DFT results

Crystal & Symmetry & Case & Functional & Result \\
\hline
NaAsF6 & R-3 & - & GLLB-SC & theoretical lowest direct band-gap energy E_dir 9.709 eV \\
trigonal Ga₃SbTe₂ & P3̄m1 & - & rMS-RPBEl & enthalpy of formation -0.11 eV per atom \\
orthorhombic Rb₂NaAgTiSe₄ & C222 & at 8 GPa & optB86b-vdW & theoretical band gap 1.06 eV \\
Sr2HfPtO6 & C2/m & +3% biaxial strain in the (001) plane & r²SCAN & longest Pt–X distance (X = first-shell neighbor) 2.026 angstrom; out-of-plane strain normal to (001) -2.769 % \\